Calculated properties

Compound	Symmetry	System	Method	Remark	m$_e$* [m₀]
Na3V6N11	P4bm	+2.4% biaxial strain in the (100) plane	r2SCAN+D3(BJ)	-	1.73
NaBBr4	Cmcm	-	LDA	doubtful	0.92